Computed values

At the PET-OMAD-S+D3(BJ) (machine-learned potential) level, ZnGa2SnN4 in No. 82 shows a bulk modulus of 169 GPa.

According to r²SCAN+D4, Ag4C2S5O in No. 1 has a formation energy of -0.1 eV per atom.